rutile ruthenium dioxide, under an applied pressure of 1.5 GPa
functional: PBEsol
electronic DOS in a window of about ±0.2 eV centered on the Fermi energy: 0.565 states/eV per atom

copper gallium oxide (CuGaO₂) [Cmc2₁], (001)-plane biaxial strain: +1%
functional: rev-vdW-DF2
remark: doubtful
electronic DOS in a window of about ±0.2 eV centered on the Fermi energy: 0.118 states/eV per atom

CoAl [Pmm2], -2.25% uniaxial strain along [001]
functional: PBEsol
electronic DOS in a window of about ±0.2 eV centered on the Fermi energy: 0.971 states/eV per atom
spin polarisation near the Fermi level: -40.73 %
maximum site-projected spin moment: 1.024 Bohr magnetons

W₂VCN₂ [Amm2]
functional: LDA
electronic DOS in a window of about ±0.2 eV centered on the Fermi energy: 0.332 states/eV per atom

WVN2 [Pmm2], on the lattice of NbVN2
functional: LDA (VWN)
electronic DOS in a window of about ±0.2 eV centered on the Fermi energy: 0.511 states/eV per atom
⟨vF⟩: 3.719 10⁵ m/s

PbSi₂C₂Sn [P3m1]
functional: LDA
electronic DOS in a window of about ±0.2 eV centered on the Fermi energy: 0.317 states/eV per atom

YNiC2 [Amm2], -3% biaxial strain in the (001) plane, other dimensions held
functional: r2SCAN
electronic DOS in a window of about ±0.2 eV centered on the Fermi energy: 0.295 states/eV per atom
⟨vF⟩: 3.747 10⁵ m/s
elastic strain energy: 28.23 meV per atom
direction-averaged in-plane stress σip (positive for tension): -13.20 GPa

Mn3RhN [Pm-3m], at 6 GPa
functional: PBEsol
electronic DOS in a window of about ±0.2 eV centered on the Fermi energy: 1.192 states/eV per atom

ordered Sn₀.₁Ge₀.₇Si₀.₂ [R3m], (0001)-plane biaxial strain: +2.25%
functional: PBE
remark: doubtful
electronic DOS in a window of about ±0.2 eV centered on the Fermi energy: 0.038 states/eV per atom

NiCo₃Fe₄ [I4/mmm], (100)-plane biaxial strain: +2.4%
functional: LDA (VWN)
electronic DOS in a window of about ±0.2 eV centered on the Fermi energy: 1.161 states/eV per atom
spin polarisation near the Fermi level: -72.28 %
maximum site-projected spin moment: 2.765 Bohr magnetons

Co₂PCl [R3m]
functional: LDA
remark: doubtful: it relaxed to a cell whose proportions differ from the given one's by over 8%
electronic DOS in a window of about ±0.2 eV centered on the Fermi energy: 0.671 states/eV per atom
⟨vF⟩: 2.522 10⁵ m/s
spin polarisation near the Fermi level: -36.86 %
maximum site-projected spin moment: 1.050 Bohr magnetons

ReWSe₂Te₂ [P6̄m2]
functional: PBE
electronic DOS in a window of about ±0.2 eV centered on the Fermi energy: 0.465 states/eV per atom
maximum site-projected spin moment: 0.003 Bohr magnetons

Zr₂HfMg [Pmm2], under an applied pressure of 8 GPa
functional: PBEsol
electronic DOS in a window of about ±0.2 eV centered on the Fermi energy: 1.036 states/eV per atom

Ni₂TiZrSi₄ [Pm], (010)-plane biaxial strain: +1.5%
functional: rSCAN
electronic DOS in a window of about ±0.2 eV centered on the Fermi energy: 0.304 states/eV per atom

GeSiCSn [R3m]
functional: PBE
electronic DOS in a window of about ±0.2 eV centered on the Fermi energy: 0.202 states/eV per atom

MnTiBa₂Sb₄ [I4̄m2]
functional: AM05
remark: doubtful
electronic DOS in a window of about ±0.2 eV centered on the Fermi energy: 0.534 states/eV per atom
spin polarisation near the Fermi level: -79.99 %
maximum site-projected spin moment: 3.592 Bohr magnetons

Zr2V3Mn [R-3m]
functional: WC
electronic DOS in a window of about ±0.2 eV centered on the Fermi energy: 1.182 states/eV per atom

zinc-blende gallium bismuthide, (110)-plane biaxial strain: -2%
functional: PBEsol+SOC
electronic DOS in a window of about ±0.2 eV centered on the Fermi energy: 0.133 states/eV per atom

L12-ordered PtFe₃
functional: PBEsol
electronic DOS in a window of about ±0.2 eV centered on the Fermi energy: 1.167 states/eV per atom
⟨vF⟩: 3.152 10⁵ m/s
spin polarisation near the Fermi level: -36.11 %
maximum site-projected spin moment: 2.566 Bohr magnetons
expt.: ordered moment 2.7 μB (Cu3Au type, for Fe, 4.2 K, atomically ordered)

ZnPdTi₂ [P4/mmm], (001)-plane biaxial strain: -1%
functional: vdW-DF
electronic DOS in a window of about ±0.2 eV centered on the Fermi energy: 1.172 states/eV per atom
⟨vF⟩: 2.456 10⁵ m/s
elastic strain energy: 0.573 meV per atom
direction-averaged in-plane stress σip (positive for tension): -0.504 GPa

AlCrB₃ [Cm]
functional: PBEsol
remark: doubtful
electronic DOS in a window of about ±0.2 eV centered on the Fermi energy: 0.167 states/eV per atom

TaBiS₂Se₂ [Cm], +3% strain along the [010] axis, no transverse cell relaxation
functional: PBE
electronic DOS in a window of about ±0.2 eV centered on the Fermi energy: 0.253 states/eV per atom

V₂Nb₃CN₄ [Amm2]
functional: MS2
electronic DOS in a window of about ±0.2 eV centered on the Fermi energy: 0.422 states/eV per atom

SrTiPt2Ga2 [Imm2]
functional: LDA
electronic DOS in a window of about ±0.2 eV centered on the Fermi energy: 0.693 states/eV per atom